First-principles data

HSE06 run on hexagonal ZnO (P63mc) finished: theoretical VBM–CBM gap = 2.46 eV; vs lab value: ZnO (phase not stated): band gap 3.2 eV (near room temperature)
r²SCAN run on rhombohedral V2B2C (R-3m) finished: modulus of rigidity (G) = 209 GPa, E-modulus = 496 GPa
r2SCAN's bands fitted to HSE06's (with spin-orbit coupling) run on MgSb2O4 (P42/mbc), temperature: 900, bands: hse06, carriers: holes, doping: 19 finished: band-gap energy of the bands employed, from HSE06 with spin-orbit coupling (SOC) = 3.39 eV
r2SCAN+U run on triclinic ordered W0.5Mo0.5O3 (P-1) finished: low-frequency dielectric constant = 29.0
r²SCAN run on tetragonal ordered Rb0.25K0.75TaO3 (P4/mmm) finished: clamped-ion permittivity ε_∞ computed with the r2SCAN functional = 4.88
r2SCAN+rVV10 run on cubic Cs3TlI4 (Im-3m) finished: heat of formation = -1.51 eV per atom
strained cells' stresses (r2SCAN) run on cubic NaCu3HfSe4 (P-43m), temperature: 900, bands: hse06, carriers: electrons, doping: 19 finished: longitudinal elastic modulus (AMSET input) = 59 GPa
r²SCAN run on tetragonal Pt2AlO6 (P42/mnm) finished: modulus of rigidity (G) = 112 GPa, E-modulus = 292 GPa